compound & space group & case & functional & result \\
\hline
La2AuIn3 & Pmm2 & - & r²SCAN+rVV10 & density 8.45 g/cm³; energy above competing phases 29 meV/atom; cohesive energy 4.11 eV/atom; states at Fermi level 0.63 per eV per atom \\
monoclinic CaBiS2I & No. 12 & - & HSE06 & calculated least direct gap 2.38 eV; density 4.96 g/cm³; energy above competing phases 14 meV/atom \\
tetragonal CuGa2AsSe2 & No. 119 & - & r²SCAN+rVV10 & shear modulus 36 GPa; Young's modulus 93 GPa \\
rhombohedral Tl2Mg(CO3)2 & No. 148 & - & r²SCAN+rVV10 & density 5.85 g/cm³; energy above competing phases 4 meV/atom; cohesive energy 5.25 eV/atom \\
orthorhombic MnNi3Ga & No. 38 & - & r2SCAN & largest atomic moment 3.58 μB; magnetisation 0.94 T; size of the spin polarisation at Fermi level 2 %; lead of parallel spins over the best other order 4 meV per magnetic atom \\
half-Heusler HfRuSb & - & - & RPA on RPBE's orbitals, for r²SCAN's lowest face & surface energy by the RPA 1.63 J/m² \\
monoclinic SnTa2O6 & No. 15 & - & an optimally tuned hybrid (PBE-based, with a spin-orbit correction) & calculated excess of the least direct gap over the band gap, by the optimally tuned hybrid 0.03 eV \\
trigonal Mg3SeS2 & No. 164 & start: r²SCAN, carriers: holes & G0W0 from r²SCAN, with spin-orbit coupling where it matters, averaged at 300 K & mean hole mass by G0W0 0.68 mₑ \\
monoclinic Zr2NiAs & No. 11 & (10-1) facet, no spin & r2SCAN & surface energy 1.60 J/m² \\
monoclinic Ag2TiSe3 & No. 12 & - & r2SCAN & bulk modulus 43 GPa \\
rhombohedral Ni7GeC32O32 & No. 146 & - & r²SCAN+rVV10 & density 1.94 g/cm³; energy above competing phases 468 meV/atom; cohesive energy 5.80 eV/atom \\
CuAu-ordered Ga2AsP & - & - & r2SCAN & volume 21.4 Å³ per atom \\
BaBPO5 & P3221 & - & r2SCAN & shear modulus 47 GPa; Young's modulus 119 GPa \\
trigonal Ta2Te & No. 164 & no spin & r²SCAN+rVV10 & formation energy 0.13 eV per atom \\
triclinic BiSb7F40 & No. 2 & - & rev-vdW-DF2 & formation energy -2.17 eV per atom \\
Li2Cd3Cl8 & C2/m & - & r²SCAN+U, scaled to measurement & energy of Mn²⁺'s emission from r2SCAN+U 1.97 eV \\